{"compound": "NiAuIn₄", "space_group": "P4/mmm", "system": "(101) surface plane, thickness t = 14.6 Å", "method": "AM05", "vacuum work function [eV]": 3.86}
{"compound": "HfZrRuRh", "space_group": "F-43m", "system": "(110) surface plane, thickness t = 6.9 Å", "method": "HISS+SOC", "vacuum work function [eV]": 4.31}
{"compound": "HfTiNi₂Si₂", "space_group": "R3m", "system": "(11-20) surface plane, thickness t = 6.0 Å", "method": "DFT-PBEsol", "vacuum work function [eV]": 4.19}
{"compound": "orthorhombic NiGe", "space_group": "Pnma", "system": "(010) surface, 6.9 Å film", "method": "DFT (r2SCAN)", "vacuum work function [eV]": 4.64}
{"compound": "IrRh8", "space_group": "I4/mmm", "system": "(001) surface, 5.7 Å film", "method": "DFT (r2SCAN)", "vacuum work function [eV]": 4.96}
{"compound": "Zr₃Ta₂AlC₂", "space_group": "P3m1", "system": "(11-20) surface plane, thickness t = 6.3 Å", "method": "hybrid DFT (HSE06)", "vacuum work function [eV]": 3.19}
{"compound": "ZrTaW₂C₄", "space_group": "P2₁/m", "system": "(001) surface plane, thickness t = 9.0 Å", "method": "r2SCAN+SOC", "vacuum work function [eV]": 3.27}
{"compound": "MgRuGa", "space_group": "I4mm", "system": "(110) surface plane, thickness t = 13.5 Å", "method": "DFT (r2SCAN)", "vacuum work function [eV]": 4.21}